DFT results

When Li substituting for Mg in MgAu3Cu [C2/c] (1 in 6) is calculated with WC (remark: doubtful: it includes the strain energy of another functional's geometry), the energy of substitution is 0.24 eV.